Q: What does PET-OMat-S (machine-learned potential) give for Ag9Cu [P2/m]?
A: The G_VRH is 21.27 GPa, the aggregate Young's modulus Y (VRH) is 59.11 GPa, the Hill-averaged Poisson ratio is 0.390, the polycrystalline longitudinal elastic wave velocity v_l is 3.437 km s⁻¹, the polycrystalline transverse sound velocity is 1.462 km s⁻¹ and the elastic Debye temperature θ_D is 190.4 K.

Q: What does hybrid DFT (HSE06) give for the neutral carbon vacancy (next to 1 Ge and 3 Si) in Ge6Si5C3 [Cm] (28-atom cell)?
A: The electronic DOS in a window of about ±0.4 eV centered on the Fermi energy is 0.100 states/eV per atom.

Task: estimate the DFT-PBEsol result for Ag2HgSnSe4 [Pmn21].
Answer: formation energy per atom -0.20 eV/atom

Q: What does MACE-MPA-0 (machine-learned potential) give for Sn2Ge4Te5S [Pm]?
A: The polycrystalline transverse sound velocity is 1.230 km s⁻¹ and the elastic Debye temperature θ_D is 130.4 K.

Q: What does r2SCAN+rVV10 give for the CoNi2Sn4 (110) surface [C2/m] (3.8 Å film)?
A: The electronic DOS in a window of about ±0.2 eV centered on the Fermi energy is 0.520 states/eV per atom, the spin polarization near the Fermi level is -20.64 % and the maximum local spin moment is 1.955 Bohr magnetons.

Task: estimate the MACE-MPA-0 (machine-learned potential) result for Ta substituting for Ag in hcp Ag [P63/mmc] (1 in 36).
Answer: ΔE_sub 1.97 eV

Q: What does r2SCAN+rVV10 give for the TiIrCoGe (100) surface [I-4m2] (5.8 Å film)?
A: The γ_surf is 2.68 J m-2.

Task: estimate the hybrid DFT (HSE06) result for the neutral molybdenum vacancy (site 3 of 3) in NbMo7 [R-3m] (32-atom cell, Mo-rich) (remark: doubtful: it includes the strain energy of another functional's geometry).
Answer: defect formation enthalpy ΔH_f 4.21 eV

Task: estimate the MVS result for the (11-20) surface of YHfN2 [R-3m] (8.2 Å film).
Answer: electronic DOS in a window of about ±0.2 eV centered on the Fermi energy 0.458 states/eV per atom

Task: estimate the DFT-PBEsol result for Pt2PdIn4 [R-3m].
Answer: bulk modulus 107 GPa

Q: What does DFT (r2SCAN) give for the Sc4FeTe (001) surface [C2/c] (10.1 Å film)?
A: The electronic DOS in a window of about ±0.2 eV centered on the Fermi energy is 0.928 states/eV per atom.

Q: What does DFT (r2SCAN) give for HfAu5 [C2/m]?
A: The electronic DOS in a window of about ±0.4 eV centered on the Fermi energy is 0.399 states/eV per atom.